DFT results

2H-VTe2 was studied in HSE06, where its largest on-site spin moment equals 1.493 μ_B.
RhNiSb (P4/nmm) was studied in r2SCAN, where its electrical resistivity at 300 K equals 13.0 μΩ-cm.
Within PBEsol, Y6Ag3AuIn2 (I4mm) is found to have a formation energy per atom of -0.51 eV atom⁻¹.
Within GFN1-xTB (tight binding), Pb4ZnTeSe4 (I4/m) is found to have a frequency of the lowest Γ-point optical mode (negative values denote imaginary frequencies) of 41.38 cm⁻¹.
C5P4 (R3c) (at 1.5 GPa) was studied in HSE06+D3(BJ), where its cell volume per atom equals 17.8 A^3/atom.
Ga5AlP4As2 (P3m1) (-2% uniaxial deformation along [11-20]) was studied in PBEsol, where its frequency of the lowest Γ-point optical mode (negative values denote imaginary frequencies) equals 40.49 cm⁻¹.
ordered Ba0.5Ca0.5ZnSi (P-3m1) was studied in r2SCAN, where its formation energy per atom equals -0.50 eV atom⁻¹.
Within HSE06, AgAuCuNbTe4 (P222) is found to have a frequency of the lowest Γ-point optical mode (negative values denote imaginary frequencies) of 40.33 cm⁻¹.
Within PET-OMAD-S (machine-learned potential), NbPt3 (Pm-3m) is found to have a longitudinal sound speed in the polycrystalline material of 4.371 km/s, a S-wave velocity of the polycrystalline material of 2.047 km/s and a θ_D from the mean sound velocity of 275.6 K.
Within LDA, AlTe (R3m) is found to have a formation energy per atom of -0.33 eV atom⁻¹.
Na2CdSnSe3S (P1) was studied in MACE-MPA-0 (machine-learned potential), where its bulk modulus K equals 27 GPa.
Within r2SCAN, ordered Ta0.5Nb0.5N (P-6) is found to have a density ρ of 11.00 g/cc, a mean nearest-neighbour distance of 2.090 Å, a lattice constant a of 5.214 Å, a c of 5.809 Å and a d_avg (Nb site to first-shell neighbours) of 2.114 Å.
Within PBEsol, Ag3Al2GaSe6 (P31m) is found to have a harmonic average of the effective mass of holes over crystal directions of 0.461 mₑ, a G_Hill of 22.92 GPa, a Young's modulus E in the Hill approximation of 62.09 GPa, a highest Γ-point phonon frequency of the simulation cell of 329.8 cm⁻¹, a mixing energy relative to AgAlSe2 and AgGaSe2 in the P3m1 structure of 0.914 meV per atom and a Hill-averaged Poisson ratio of 0.354.
Within PET-OMat-S (machine-learned potential), ordered Cd0.5Hg0.25Zn0.25S (Pmm2) is found to have a formation energy per atom of -0.55 eV atom⁻¹.
Ta2W4Mo (R-3m) was studied in WC, where its mean density of states in a window of roughly ±0.2 eV centred on E_F equals 0.398 states/eV per atom.
MgV2S6 (C2/m) (-1.5% equibiaxial strain in (001)) was studied in PET-OMAD-S (machine-learned potential), where its cell volume per atom equals 21.9 A^3/atom.
Within r2SCAN, chalcopyrite CdSiAs2 (-1% equibiaxial strain in (100)) is found to have an E(ε) − E(0) of 1.515 meV per atom and a half-trace of the in-plane stress tensor (compression negative) of -1.025 GPa.
YTaAs (I4/mmm) (+0.75% equibiaxial strain in (001)) was studied in HSE06, where its E(ε) − E(0) equals 2.127 meV per atom and its half-trace of the in-plane stress tensor (compression negative) equals 2.051 GPa.
spinel In5AgS8 was studied in r2SCAN, where its highest Γ-point phonon frequency of the simulation cell equals 365.5 cm⁻¹.
Within PBEsol, CaYSi2 (Amm2) is found to have a cell volume per atom of 21.8 A^3/atom.
ordered Mg0.4Cd0.6S (Imm2) was studied in SevenNet-l3i5+D3(BJ) (machine-learned potential), where its cell volume per atom equals 24.0 A^3/atom.
Ca2PbI6 (C2/m) was studied in HSE06, where its calculated electronic band gap equals 3.72 eV.
Ti2ZnGe3 (Amm2) (-2% equibiaxial strain in (100)) was studied in PET-OMAD-S (machine-learned potential) (remark: without LO-TO splitting), where its ω_max(Γ) equals 313 cm⁻¹.
Within LDA, HfZrN2O (I4mm) is found to have an elastic constant C33 of 290.9 GPa, an elastic constant C44 of 16.28 GPa, a Hill-averaged Poisson ratio of 0.395, a longitudinal sound speed in the polycrystalline material of 6.051 km/s, a S-wave velocity of the polycrystalline material of 2.525 km/s and a θ_D from the mean sound velocity of 330.9 K.
Within SevenNet-0 (machine-learned potential), CoIn2 (I4/mcm) is found to have a bulk modulus K of 59 GPa.
Mg2GaPN4 (Pmn21) (+0.8% equibiaxial strain in (001)) was studied in r2SCAN, where its lattice constant a equals 6.193 Å, its unit-cell edge length b equals 5.678 Å, its c equals 5.052 Å, its density ρ equals 3.839 g/cc, its mean nearest-neighbour distance equals 1.783 Å and its shortest center-to-vertex distance in the N coordination polyhedron equals 1.643 Å.
Within PBEsol, Cs2Rb2HFBr2 (P2/m) (remark: doubtful) is found to have a harmonic average of the effective mass of holes over crystal directions of 1.833 mₑ.
Within PBEsol, TaRuBi (F-43m) (remark: doubtful) is found to have an average ε_∞ of 22.18 and a directionally averaged long-wavelength refractive index of 4.710.
K2GeMoN4 (I-4) was studied in LDA, where its calculated direct band gap equals 2.535 eV.
Within PET-OMAD-S (machine-learned potential), Hf4GaC2Se (P-6m2) is found to have a G_Hill of 101.1 GPa, a Young's modulus E in the Hill approximation of 246.1 GPa, an elastic constant C11 of 271.8 GPa, an elastic constant C12 of 78.58 GPa, an elastic constant C13 of 89.03 GPa and an elastic constant C33 of 251.2 GPa.
Within HSE06, Li4CaP2 (R-3m) is found to have a calculated direct band gap of 2.819 eV.
Within HSE12s, PdPtGe2 (Pmn21) is found to have a calculated electronic band gap of 0.00 eV.